{"compound": "cassiterite (SnO₂)", "system": "palladium replacing tin, charge -1, spin 1/2, about C2h symmetry, nucleus: Sn with 6 O at 1.99 to 2.08 Å, 3.72 Å from the atom with the most spin, mean of 2 alike", "method": "r²SCAN on HSE06 geometries", "remark": "rough, as it's sensitive to the k-mesh; the isotropic part lacks core polarization", "isotropic ¹¹⁹Sn hyperfine coupling constant A_iso [MHz]": -84.4, "¹¹⁹Sn dipolar hyperfine coupling T (A∥ = a_iso + 2T) [MHz]": -5.60}